| Compound | System | Method | Bond distance R(Al–F) [Å] | Shortest Al–N bond length [Å] | Length of the longest aluminum–nitrogen bond [Å] | Surface–adsorbate Al–N bond length [Å] |
|---|---|---|---|---|---|---|
| AlN(10-10), with one F on each top Al and one H on each top N | surface Al atom (bonded to F and 3 N, and to N of the adsorbate; 1.2 Å below the adsorbate-free surface's top heavy atom) beside intact adsorbed Hf(NMe2)4, adsorbed at a surface density of 1.08 × 10¹⁴ per cm² | r2SCAN+rVV10 | 1.82 | 1.93 | 2.05 | 2.16 |